Computed values

compound	symmetry	system	theory	remark	result
Co4Al3Fe	Im-3m	-	PW91	-	average DOS within approximately ±0.4 eV of the Fermi level 0.474 states/eV per atom; spin polarization near EF 29.25 %; maximum spin magnetic moment on a single atom 2.671 μB
η2-AlCu	C2/m	Ag(Cu) (site 3 of 3), substitution level 1/15	PBEsol	-	average DOS within approximately ±0.4 eV of the Fermi level 0.196 states/eV per atom
ordered Hf0.5Ti0.5Si2	Amm2	neutral V(Ti), -2.4% biaxial strain in the (010) plane of the ordered structure, 30-atom supercell	LDA	-	average DOS within approximately ±0.4 eV of the Fermi level 0.262 states/eV per atom
Sr2Cu3O4Br2	I4/mmm	-	optB86b-vdW	doubtful	average DOS within approximately ±0.4 eV of the Fermi level 0.244 states/eV per atom; maximum spin magnetic moment on a single atom 0.483 μB
WTi3O8	Cmmm	neutral V(O) (site 3 of 3), 24-site supercell	PBEsol	doubtful	average DOS within approximately ±0.4 eV of the Fermi level 0.416 states/eV per atom
Pt3PdGe2Si2	Pm	neutral Ge-on-Pd antisite, 32-atom cell	PBE	-	average DOS within approximately ±0.4 eV of the Fermi level 0.305 states/eV per atom
Ti2GeSi3	C2221	As substituting for Ge, 1 in 4	PBEsol	-	average DOS within approximately ±0.4 eV of the Fermi level 0.324 states/eV per atom
VTa3Si4	Pmm2	W(Ta) (site 2 of 3), 8.33% W-doped	LDA	-	average DOS within approximately ±0.4 eV of the Fermi level 0.458 states/eV per atom